Calculated properties

With r2SCAN on HSE06 geometries, we obtain for the $\mathrm{S_{Si}}$–$\mathrm{S_{Si}}$ center in elemental silicon-I (charge +1, spin 1/2, about D3d symmetry, nucleus: Si with 4 Si at 2.35 to 2.36 Å, 3.86 Å from the atom with the most spin, mean of 6 alike) (remark: probably depends on the cell's size; sensitive to the k-mesh) a net spin on the atom (in its Voronoi cell) of 0.006 electrons.

Calculations on In on Hf's site next to Nb on Hf's site in monoclinic HfO2 (P21/c) (charge -1, spin 1/2, about C1 symmetry, nucleus: Nb with 7 O at 1.94 to 2.27 Å, part of the defect and with the most spin) with DFT-HSE06 yield a net spin on the atom (in its Voronoi cell) of 0.773 electrons, a net s spin on the atom (in its PAW sphere) of 0.006 electrons, a net p spin on the atom (in its PAW sphere) of 0.007 electrons and a net d spin on the atom (in its PAW sphere) of 0.755 electrons.

Calculations on the $\mathrm{P_{C}}$–$\mathrm{Mg_{Si}}$ center in 4H-carborundum (4H polytype, charge 0, spin 1/2, on the quasi-cubic site of C and the quasi-cubic site of Si, about Cs symmetry, nucleus: Si with 4 C at 1.87 to 1.91 Å, 1.88 Å from the atom with the most spin) with DD-PBE0 on HSE06 geometries yield a net spin on the atom (in its Voronoi cell) of 0.009 electrons.

Calculations on the $\mathrm{Ti_{Hf}}$–$\mathrm{F_{O}}$ center in hafnium zirconate (#7) (polar orthorhombic phase, Hf and Zr in alternate (001) planes, charge -1, spin 1, on the O site with 2 Hf and 1 Zr at a mean 2.11 Å, about C1 symmetry, nucleus: Hf with 7 O at 2.06 to 2.22 Å, 3.38 Å from the atom with the most spin) with PBEsol on HSE06 geometries yield a net spin on the atom (in its Voronoi cell) of 0.018 electrons.

With DFT-HSE06, we obtain for N on O's site next to Sr on La's site in hexagonal La2O3 (P-3m1) (charge +3, spin 1/2, on the O site with 4 La at a mean 2.39 Å, about C1 symmetry, nucleus: La with 6 O at 2.36 to 2.60 Å and 1 N at 2.68 Å, 2.68 Å from the atom with the most spin, mean of 2 alike) a net spin on the atom (in its Voronoi cell) of 0.001 electrons and a net f spin on the atom (in its PAW sphere) of 0.001 electrons.

Calculations on the $\mathrm{Sr_{Zr}}$–$\mathrm{Nb_{Zr}}$ center in monoclinic zirconium oxide (charge 0, spin 1/2, about C1 symmetry, nucleus: Zr with 7 O at 2.04 to 2.32 Å, 3.91 Å from the atom with the most spin) with DFT-HSE06 (remark: this charge is never the stable one) yield a net spin on the atom (in its Voronoi cell) of 0.006 electrons, a net s spin on the atom (in its PAW sphere) of 0.001 electrons, a net p spin on the atom (in its PAW sphere) of 0.002 electrons and a net d spin on the atom (in its PAW sphere) of 0.002 electrons.

Calculations on Mn on Si's site in zinc-blende SiGe (F-43m) (an ordered alloy, charge 0, spin 3/2, about C3v symmetry, nucleus: Si with 4 Ge at 2.40 to 2.41 Å, 3.92 Å from the atom with the most spin, mean of 6 alike) with DFT-HSE06 (remark: may be spin-contaminated; sensitive to the k-mesh) yield a net spin on the atom (in its Voronoi cell) of -0.023 electrons, a net s spin on the atom (in its PAW sphere) of 0.001 electrons, a net p spin on the atom (in its PAW sphere) of -0.008 electrons and a net d spin on the atom (in its PAW sphere) of -0.002 electrons.